First-principles data

orthorhombic SrMgAg intermetallic (Pnma, No. 62), (100) face, 7.7 Å thin film by HSEsol → theoretical bandgap energy 0.00 eV